formula	space group	system	method	remark	result	observed
monoclinic Co6Al5Ga3	Pm, #6	ordered Pm structure with 50% unlike-atom pairs	r2SCAN	-	D_calc 6.529 g cm⁻³; average distance from each atom to its closest neighbor 2.405 Å; a-axis lattice constant 6.816 Å; unit-cell parameter b 3.996 Å; length of lattice vector c 6.925 Å; β (conventional cell) 109.8 deg	-
trigonal GeGaBiSe	P3m1, #156	-	r2SCAN+D3(BJ)	-	C33 30.40 GPa; C44 12.73 GPa; ν_H 0.261	-
cubic Zr3TiS8	P-43m, #215	-	PBEsol	-	formation energy -1.33 eV atom⁻¹	-
MnPd	P4/mmm	-	HSE06	not the ground state	near-Fermi-level density of states (DOS, window half-width ≈ 0.2 eV) 0.345 states/eV per atom; DOS spin polarization near E_F -18.04 %; maximum atom-resolved spin moment 4.493 μ_B	MnPd (CuAuI type, P4/mmm): ordered moment = 4.4 μB (for Mn, 298 K, neutron diffraction)
NpAl3	Pm-3m	+1.5% uniaxial strain along [110]	r2SCAN	not the ground state	volume 19.3 A^3/atom	-
tetragonal Ca2Ni2O5	P4/mmm, #123	(110) plane strained biaxially by +1.2%	r2SCAN	-	volume 11.2 A^3/atom	-
tetragonal tantalum arsenide	I41md, #109	[110]–[001] shear strain: +1.8%	SOGGA	-	computed energy band gap 0.00 eV	-
tetragonal Pd5Mn2Sb	I4/mmm, #139	-	PBEsol	not the ground state	net magnetization 1.07 μ_B/atom	-
tetragonal Ba6Bi3N2	I4/mmm, #139	under uniaxial strain of +2% in the [110] direction	vdW-DF2	-	computed energy band gap 0.00 eV	-
tetragonal Gd2ScO2	I4/mmm, #139	-	PET-OMat-S (machine-learned potential)	-	C44 15.33 GPa; ν_H 0.231; longitudinal sound speed in the polycrystalline material 3.248 km/s; speed of sound (shear waves, polycrystal) 1.921 km/s; Debye temperature (elastic) 218.2 K	-
tetragonal ZrPd5Zn	P4/mmm, #123	-	SG4	doubtful	C33 198.5 GPa	-
PbSnO3	R-3	-	PBEsol	-	compression modulus 40 GPa	-
Cs2NiF4	I4/mmm	-	LDA	-	maximum atom-resolved spin moment 1.544 μ_B	-
monoclinic C6H4Se4	P21/c, #14	-	HSE06+D3	-	volume 16.1 A^3/atom	-
tetragonal BeCdSnGeP4	I-4, #82	-	MACE-MPA-0 (machine-learned potential)	-	VRH shear modulus G 28.85 GPa; VRH Young's modulus 75.17 GPa; C11 84.31 GPa; C12 47.33 GPa; C13 51.77 GPa; C33 105.9 GPa	-
orthorhombic TaVW6	Cmmm, #65	-	PBEsol	doubtful	near-Fermi-level density of states (DOS, window half-width ≈ 0.2 eV) 0.338 states/eV per atom	-
LuTaS4	P2/c	-	rSCAN	doubtful: it includes the strain energy of another functional's geometry	formation energy -1.52 eV atom⁻¹	-
rhombohedral HfTi2Cr2N5	R3m, #160	ordered R3m structure with 30% unlike-atom pairs	HSEsol	not the ground state	computed energy band gap 0.00 eV	-
C40 tantalum disilicide	-	-	r2SCAN	-	R at 589 nm 49.03 %; 589 nm refractive index 4.962; optical extinction coefficient at a wavelength of 589 nm 1.843; 193 nm refractive index 2.144; optical extinction coefficient at a wavelength of 193 nm 3.465	refractive index = 3.607
cubic UNi2In	Fm-3m, #225	(001) biaxial strain, ε_∥ = +3.6%, ε_⊥ = 0	HSE06	-	computed energy band gap 0.00 eV	unstrained UNi2In (MnCu2Al type, Fm-3m): band gap = 0 eV (a metal, no gap)
rhombohedral BaCa2Zn2Ga2	R-3m, #166	-	vdW-DF	-	volume 28.5 A^3/atom	-
BaMgAsF	P4/nmm	-	r2SCAN	-	volume 23.1 A^3/atom	-
trigonal AgLaPt2Al2	P-3m1, #164	-	SCAN+rVV10	-	near-Fermi-level density of states (DOS, window half-width ≈ 0.2 eV) 0.482 states/eV per atom	-
rhombohedral Ga3PO7	R3m, #160	-	HSE06	-	computed energy band gap 5.39 eV	-
CaSn2Te3	P-3m1	-	HSE06	-	a-axis lattice constant 4.512 Å; length of lattice vector c 11.11 Å; D_calc 5.599 g cm⁻³; average distance from each atom to its closest neighbor 3.191 Å; distance from tin to the closest atom in its first coordination shell 3.183 Å; maximum distance from Sn to its first-shell neighbors 3.205 Å	-
rhombohedral BiAlO3	R3c, #161	(10-10) plane strained biaxially by +2%	TASK	-	computed energy band gap 4.32 eV	-
Hf2SnGeO8	Cmmm	-	HSE06	-	m_e* 0.36 m_0	-
rhombohedral Co3Ni2AgIn2	R3m, #160	-	SevenNet-0 (machine-learned potential)	-	volume 14.1 A^3/atom	-
tetragonal MoZn	I4/mmm, #139	-	optPBE-vdW	-	near-Fermi-level density of states (DOS, window half-width ≈ 0.2 eV) 0.397 states/eV per atom	-
α-niobium dioxide	I41/a, #88	(001) plane strained biaxially by +1%	HSE06	without LO-TO splitting	ω_max(Γ) 826 cm^-1	-
Cd2SiGeP3As	P1	-	LDA	-	volume 21.8 A^3/atom	-
cubic LiAu2	Fd-3m, #227	at the lattice parameters of LiPt2	LDA	-	lowest zone-center optical phonon frequency (negative if imaginary) -44.51 cm^-1	-